When trigonal Bi2SeTe (space group P3m1, #156) is calculated with GFN1-xTB (tight binding), the Voigt–Reuss–Hill shear modulus is 22.68 GPa, the polycrystalline Young's modulus (Hill) is 61.69 GPa, the c11 is 112.9 GPa, the c12 is 42.49 GPa, the c13 is 65.52 GPa and the c33 is 87.92 GPa.